Simulation summary

amorphous HfO₂ surface with an F coverage of 6.7 nm⁻², ligand transfer F* + SiHCl(CH3)2 → H* + SiFCl(CH3)2, which hands H to a top Hf atom (originally bonded to 5 F and 1 O), 1.19 nm² cell | r2SCAN+rVV10 (remark: one patch of a glass that a learned potential made; the surface is metastable, as it has a lower form) | ZPE correction to Ea (from the adsorbed state): 0.01 eV | zero-point energy correction to the transition-state energy, relative to the separated reactants: 0.04 eV | ZPE correction to E_ads before reaction: 0.03 eV | ZPE(separated products) − ZPE(separated reactants): -0.02 eV
otherwise clean GaAs(001)-β2(2×4) surface, reaction H2(g) + CH3* → H* + CH4(g) (exchange with a surface group; the molecule's H atom bonds to the surface group's C atom, and the rest of the molecule stays on the surface) at a surface Ga atom at the trench's edge, a neighbouring As bears H, 2.55 nm² cell | r2SCAN+rVV10 | zero-point vibrational contribution to the activation energy out of the adsorbed precursor state: 0.01 eV | zero-point energy correction to the transition-state energy relative to the separated reactants: 0.07 eV | ZPE(adsorbed state before reaction) − ZPE(separated reactants): 0.06 eV | ZPE contribution to the overall reaction energy, with reactants and products both at infinite separation: 0.15 eV
H-covered (0001) surface of Al₀.₂₅Ga₀.₇₅N, reaction H* + H* → H2(g) (recombinative desorption) at two neighbouring top atoms (Ga-H and Ga-H), H on three top atoms in four, 1.04 nm² cell | r2SCAN+rVV10 (remark: one random arrangement of the alloy) | zero-point energy difference between transition state and initial state: -0.09 eV | difference in zero-point energy between the separated products and the reactant state (products minus reactant): -0.15 eV
Ru(0001) with 1.0 Cl per nm² on its terrace, etch step *Ru + *Cl → RuCl(g) (the Ru is an adatom, and takes Cl from the terrace), 1.01 nm² cell | r2SCAN+rVV10 (remark: a structure isn't fully relaxed) | ΔZPE‡: -0.02 eV
Ge(111), with one H on each top Ge atom, etch step (*Ge)SiHF2 + H2O(g) → *GeH + SiHF2(OH)(g) (H2O breaking the last Si-Ge back bond), 1.25 nm² cell | r2SCAN+rVV10 | barrier ZPE correction (referenced to the adsorbed initial state): -0.04 eV | ZPE correction to the transition-state energy relative to the separated reactants: 0.05 eV | ΔE_ZPE of adsorption into the pre-reaction state: 0.08 eV | zero-point vibrational energy (ZPVE) correction to the reaction energy, with reactants and products at infinite separation: -0.02 eV
bare α-quartz SiO2(0001), closed by siloxane bridges, etch step (*O)4Si + HF(g) → (*O)3SiF + *OH (HF breaking the Si-O back bond), 1.44 nm² cell | r2SCAN+rVV10 | ZPE correction to Ea (from the adsorbed state): 0.02 eV | zero-point energy correction to the transition-state energy, relative to the separated reactants: 0.08 eV | ZPE correction to E_ads before reaction: 0.06 eV | ZPE(product) − ZPE(separated reactants): 0.10 eV
β-Si3N4(0001) with 6.0 NH2 and 6.0 NH per nm², etch step (*N)2(*NH)SiCl + HF(g) → (*N)2(*NH)SiF + HCl(g) (HF replacing Cl), 1.50 nm² cell | r2SCAN+rVV10 | barrier ZPE correction (referenced to the adsorbed initial state): -0.04 eV | ZPE correction to the transition-state energy relative to the separated reactants: 0.02 eV | ΔE_ZPE of adsorption into the pre-reaction state: 0.06 eV | zero-point vibrational energy (ZPVE) correction to the reaction energy, with reactants and products at infinite separation: -0.03 eV
clean Si(111)-2×2 with adatoms, reaction PH3(g) → PH2* + H* (dissociative adsorption; PH2 goes to the Si rest atom and H to the Si adatom) at an adatom and the nearest rest atom (bare Si and bare Si), 1.54 nm² cell | r2SCAN+rVV10 (remark: the path was followed in a higher electronic state; the surface has already gained unpaired spins) | zero-point vibrational contribution to the activation energy out of the adsorbed precursor state: -0.05 eV | ZPE(adsorbed state before reaction) − ZPE(separated reactants): 0.10 eV
Si₀.₅Ge₀.₅(100) 2×1 with a single H bonded to each dimer atom, etch step (*Ge)(*GeH)(*Si)SiF + HF(g) → (*Ge)(*Si)SiF2 + *GeH2 (HF breaking the Si-Ge dimer bond), at a site where one Si atom starts bonded to F at 1.61, Si at 2.36, Ge at 2.39, Ge at 2.45 Å, 1.22 nm² cell | r2SCAN+rVV10 (remark: one random arrangement of the alloy) | ZPE correction to Ea (from the adsorbed state): -0.08 eV | zero-point energy correction to the transition-state energy, relative to the separated reactants: -0.01 eV | ZPE correction to E_ads before reaction: 0.07 eV | ZPE(product) − ZPE(separated reactants): 0.03 eV
YF₃(010) surface, ligand transfer F* + SiHCl(CH3)2 → Cl* + SiHF(CH3)2, which hands Cl to a top Y atom (originally bonded to 8 F), 1.66 nm² cell | r2SCAN+rVV10 | ZPE correction to Ea (from the adsorbed state): 0.00 eV | zero-point energy correction to the transition-state energy, relative to the separated reactants: 0.03 eV | ZPE correction to E_ads before reaction: 0.03 eV | ZPE(separated products) − ZPE(separated reactants): 0.00 eV
adsorbate-free Si(001)-(2×1) with one Sb atom immediately below the reaction site, reaction Si2H6(g) → Si2H5* + H* (dissociative adsorption) at the two atoms of one dimer (bare Si and bare Si), 2.36 nm² cell | r2SCAN+rVV10 (remark: its electronic state is in doubt) | zero-point vibrational contribution to the activation energy out of the adsorbed precursor state: -0.01 eV | zero-point energy correction to the transition-state energy relative to the separated reactants: 0.01 eV | ZPE(adsorbed state before reaction) − ZPE(separated reactants): 0.02 eV
clean GaN(10-10), etch step (*Cl)2(*N)GaCl → the surface without it + GaCl3(g) (GaCl3 leaving; once the site has reacted with 3 Cl2), 0.99 nm² cell | r2SCAN+rVV10 (remark: it's only for a move to another site; the saddle may be that of another motion) | zero-point correction to the activation barrier: -0.01 eV
hydrogen-covered Si(001)-(2×1) surface, apart from the reaction site, with one phosphorus atom directly underneath that site, reaction Ge2H6(g) → GeH3* + GeH3* (dissociative adsorption) at the two atoms of one dimer (bare Si and bare Si), 2.36 nm² cell | r2SCAN+rVV10 | zero-point vibrational contribution to the activation energy out of the adsorbed precursor state: -0.07 eV | zero-point energy correction to the transition-state energy relative to the separated reactants: -0.05 eV | ZPE(adsorbed state before reaction) − ZPE(separated reactants): 0.02 eV | ZPE contribution to the overall reaction energy, from the separated reactants to the product: 0.03 eV
4H-SiC(000-1) passivated with hydrogen except at the sites involved, reaction SiH2Cl* + H* → SiH2* + HCl(g) (elimination from an adsorbed fragment; the group's Cl leaves with the other site's H, and its Si atom bonds to that site) at two neighbouring top atoms (C-SiH2Cl and C-H), 0.98 nm² cell | r2SCAN+rVV10 | zero-point correction to the activation barrier: -0.11 eV | zero-point correction to the reaction energy (to the separated products): -0.16 eV
H-covered diamond(001)-2×1, reaction CH3(g) + H* → CH4(g) (abstraction by a radical) at a surface C atom, 1.01 nm² cell | r2SCAN+rVV10 | zero-point vibrational contribution to the activation energy out of the adsorbed precursor state: -0.08 eV | zero-point energy correction to the transition-state energy relative to the separated reactants: -0.04 eV | ZPE(adsorbed state before reaction) − ZPE(separated reactants): 0.04 eV | ZPE contribution to the overall reaction energy, with reactants and products both at infinite separation: 0.06 eV
uncovered Ir(111) surface, reaction Cl* + AlMe2* → AlMe2Cl (ligand's removal by a reducing agent's fragment; following AlMe2Cl → AlMe2* + Cl*; the grafted Al is bonded to three Ir of the surface), 1.02 nm² cell | r2SCAN+rVV10 | zero-point energy difference between transition state and initial state: -0.01 eV | difference in zero-point energy between the separated products and the reactant state (products minus reactant): -0.05 eV
TiN(111), with a full layer of NH in the places of the next N, reaction N-H* + HfCl4 → N-HfCl3* + HCl (first ligand exchange), 0.93 nm² cell | r2SCAN+rVV10 | zero-point vibrational contribution to the activation energy out of the adsorbed precursor state: -0.15 eV | zero-point energy correction to the transition-state energy relative to the separated reactants: -0.12 eV | ZPE(adsorbed state before reaction) − ZPE(separated reactants): 0.03 eV | ZPE contribution to the overall reaction energy, with reactants and products both at infinite separation: -0.10 eV
clean Si(001)-(2×1) with a single substitutional Ga in the top layer, at the nearest equivalent site not directly bonded to the reaction site, reaction BH3(g) → BH2* + H* (dissociative adsorption) at the two atoms of one dimer (bare Si and bare Si), 2.36 nm² cell | r2SCAN+rVV10 | zero-point vibrational contribution to the activation energy out of the adsorbed precursor state: -0.05 eV | zero-point energy correction to the transition-state energy relative to the separated reactants: 0.06 eV | ZPE(adsorbed state before reaction) − ZPE(separated reactants): 0.11 eV | ZPE contribution to the overall reaction energy, from the separated reactants to the product: 0.07 eV
amorphous Al₂O₃ surface with an F coverage of 7.2 nm⁻², ligand transfer F* + SnCl4 → Cl* + SnFCl3, which hands Cl to a top Al atom (originally bonded to 2 O and 2 F), 1.11 nm² cell | r2SCAN+rVV10 (remark: one patch of a glass that a learned potential made; the surface is metastable, as it has a lower form) | ZPE correction to Ea (from the adsorbed state): -0.01 eV | zero-point energy correction to the transition-state energy, relative to the separated reactants: 0.01 eV | ZPE correction to E_ads before reaction: 0.03 eV | ZPE(separated products) − ZPE(separated reactants): -0.01 eV
clean silicon (001) surface with a 2×1 reconstruction, reaction S (adatom) + Si (top layer) → S (top layer) + Si (adatom) (an adatom's exchange into the top layer), 2.36 nm² cell | r2SCAN+rVV10 (remark: a bare dimer is flat rather than buckled in some state; its electronic state is in doubt) | zero-point energy difference between transition state and initial state: -0.04 eV
bare CoSi₂(111) with Si-Co-Si trilayer termination, etch step HBr(g) → Br (on 1 Co and 1 Si) + H (on 1 Co and 1 Si) (HBr breaking its H-Br bond), 1.10 nm² cell | r2SCAN+rVV10 | ZPE correction to Ea (from the adsorbed state): -0.06 eV | zero-point energy correction to the transition-state energy, relative to the separated reactants: -0.05 eV | ZPE correction to E_ads before reaction: 0.01 eV | ZPE(product) − ZPE(separated reactants): 0.05 eV
hydroxylated monoclinic ZrO₂(-111) surface with a bridging OH density of 4.5 nm⁻², reaction O-H* + HfCl4 → O-HfCl3* + HCl (first ligand exchange), 1.33 nm² cell | r2SCAN+rVV10 (remark: a more strongly bound state lies off this path) | zero-point vibrational contribution to the activation energy out of the adsorbed precursor state: -0.03 eV | ZPE(adsorbed state before reaction) − ZPE(separated reactants): 0.04 eV
bare Mo(110), reaction ZnEt2 → ZnEt* + Et* (dissociative adsorption), 1.12 nm² cell | r2SCAN+rVV10 (remark: the saddle may be that of another motion) | zero-point vibrational contribution to the activation energy out of the adsorbed precursor state: -0.01 eV | zero-point energy correction to the transition-state energy relative to the separated reactants: -0.05 eV
uncovered Al(111) surface, reaction MoF6 → MoF5* + F* (dissociative adsorption), 1.10 nm² cell | r2SCAN+rVV10 | zero-point vibrational contribution to the activation energy out of the adsorbed precursor state: -0.03 eV | zero-point energy correction to the transition-state energy relative to the separated reactants: -0.05 eV | ZPE(adsorbed state before reaction) − ZPE(separated reactants): -0.03 eV | ZPE contribution to the overall reaction energy, from the separated reactants to the product: -0.05 eV
NiCl2(10-14), ligand transfer Cl* + HI → I* + HCl, which hands I to a top Ni atom (originally bonded to 5 Cl), 1.44 nm² cell | r2SCAN+rVV10 (remark: the saddle may be that of another motion) | ZPE correction to Ea (from the adsorbed state): -0.02 eV | zero-point energy correction to the transition-state energy, relative to the separated reactants: 0.01 eV
clean silicon (001) surface with a 2×1 reconstruction, reaction Te (adatom) + Si (top layer) → Te (top layer) + Si (adatom) (an adatom's exchange into the top layer), 2.36 nm² cell | r2SCAN+rVV10 (remark: a structure isn't fully relaxed) | zero-point energy difference between transition state and initial state: -0.02 eV
clean AlN(10-10) surface, reaction SiH4(g) → SiH3* + H* (dissociative adsorption; SiH3 goes to the Al atom and H to the N atom) at two top atoms that surface each other across a trough (bare Al and bare N), 1.23 nm² cell | r2SCAN+rVV10 | zero-point vibrational contribution to the activation energy out of the adsorbed precursor state: -0.09 eV | zero-point energy correction to the transition-state energy relative to the separated reactants: -0.04 eV | ZPE(adsorbed state before reaction) − ZPE(separated reactants): 0.05 eV | ZPE contribution to the overall reaction energy, from the separated reactants to the product: 0.11 eV
non-crystalline InGaZnO₄ with 6.9 surface OH per nm², reaction O-H* + O-GaMe2* → (O)2GaMe* + CH4 (later ligand exchange; following O-H* + GaMe3 → O-GaMe2* + CH4; the grafted Ga is bonded to two O of the surface), 1.16 nm² cell | r2SCAN+rVV10 (remark: one patch of a glass that a learned potential made; other bonds change too) | zero-point energy difference between transition state and initial state: -0.02 eV | difference in zero-point energy between the separated products and the reactant state (products minus reactant): -0.02 eV
(0001) surface of titanium carrying 0.8 Br per nm² on the terrace, etch step *TiBr2 + *Br → TiBr3(g) (the Ti is an adatom, and takes Br from the terrace), 1.19 nm² cell | r2SCAN+rVV10 (remark: other bonds change too; r2SCAN+rVV10's magnetism here may be an artefact) | ΔZPE‡: -0.02 eV